Calculated properties

ordered Ba0.25Sr0.75HAs (space group Imm2) / MS-PBEl / CBM effective mass: 0.64 m0
ordered GaP0.25As0.25Sb0.5 (space group P-4m2) / HSE06 / calculated smallest direct gap: 0.726 eV / mh* (harmonic average over directions): 0.117 m0
zinc-blende CdS, shear strain of +6.75% between the [001] and [110] directions / SCAN0 / calculated bandgap: 2.82 eV; vs experiment: unstrained CdS (sphalerite, F-43m): band gap 2.4 eV
Ba2Zn2O2SeTe (space group P3m1) / PBEsol / formation enthalpy: -1.72 eV per atom
AuO2Y (space group R-3m) / mBJ / calculated smallest direct gap: 3.279 eV
O6Sr2TeZn (space group C2/m) / PBEsol / volume: 12.5 Å³ per atom
ordered Rb0.5K0.25Na0.25AuSe0.5S0.5 (space group Imm2) / r2SCAN / formation enthalpy: -0.82 eV per atom
ordered In0.5Al0.5Sb (space group P3m1), biaxial ε∥ = -1.5%, (0001) plane / PBEsol / volume: 31.1 Å³ per atom
K3LiO2 (space group Ibam) / PBEsol / volume: 19.3 Å³ per atom
S3Zr (space group P21/m) / rVV10 / volume: 21.4 Å³ per atom
In2Al4P3As3 (space group P3m1), on the lattice of Ga2Al4P3As3 / PBEsol / static dielectric constant ε0: 11.3
cubic AlPt3 / PBEsol / density of states within about 0.2 eV of the Fermi energy: 0.656 states/eV per atom / mean magnitude of the group velocity on the Fermi surface: 3.866 10⁵ m/s
Bi3ScSe4Te2 (space group Cm) / HSE06+D3(BJ) / calculated bandgap: 1.15 eV
ordered Mg0.5Hg0.5Te0.5Se0.5 (space group Cm) / PBEsol / formation enthalpy: -0.60 eV per atom
Cr3N2 (space group R-3m) / r2SCAN / volume: 8.7 Å³ per atom
MgTe (space group R-3m), biaxial ε∥ = -0.5%, (0001) plane / rev-vdW-DF2 / energy difference ΔE with respect to the unstrained lattice: 0.382 meV atom⁻¹ / average of the two in-plane principal stresses (tension taken as positive): -0.375 GPa